- [Pt(NO3)2(H2O)2] (solvent: water), square planar, singlet, ligand bound by 2 O; ligand, in any protonation state: nitrate: ωB97M-V/SMD//B3LYP-D4 with no outer waters Wiberg index of the platinum–oxygen bond to the ligand 0.39, Wiberg bond index (WBI) of the Pt–water bond 0.37